Simulation summary

Compound & Symmetry & Case & Theory & Remark & Surface energy γ [J/m^2] \\
\hline
(010)-oriented Li2TlCl3 surface & Immm & t_film = 10.2 Å & mBEEF & doubtful: it includes the strain energy of another functional's geometry & 0.12 \\
V5S4 & I4/m & (101) surface, 8.8 Å film & r2SCAN+D3(BJ)-ATM & - & 1.93 \\
(110)-oriented LiNi2Si surface & Fm-3m & t_film = 9.7 Å & HSE06 hybrid DFT & doubtful: it includes the strain energy of another functional's geometry & 1.31 \\
Ba2In2Bi2P & C2/m & (010) surface, 10.8 Å film & r2SCAN meta-GGA & - & 0.57 \\
(001)-oriented PtCu2 surface & I41/amd & t_film = 16.7 Å & SevenNet-0 (machine-learned potential) & - & 1.72 \\
CrAsSe & P213 & (001) surface, 6.0 Å film & MACE-MPA-0 (machine-learned potential) & doubtful & 0.23 \\
(100)-oriented TiTa surface & Cmmm & t_film = 9.3 Å & optPBE-vdW & doubtful: it includes the strain energy of another functional's geometry & 2.11 \\
YPdGa & Pnma & (001) surface, 11.3 Å film & HSE06 hybrid DFT & doubtful: it includes the strain energy of another functional's geometry & 1.56 \\